Computed values

compound  symmetry  case  method  Nv*K* for holes (p = 10²⁰ cm⁻³, T = 300 K)  (S²σ)_max for hole doping (CRTA, τ = 10 fs, T = 300 K) [μW/(cm K²)]  p-type PF_max (best axis, 300 K, τ = 10 fs) [μW/(cm K²)]  p-type power factor anisotropy at 300 K (best-axis peak over worst-axis value at the same doping)
Fe3Al2Si3  P-1  temperature: 300, doping: 20  r2SCAN meta-GGA  2.6  9.6  12.2  2.4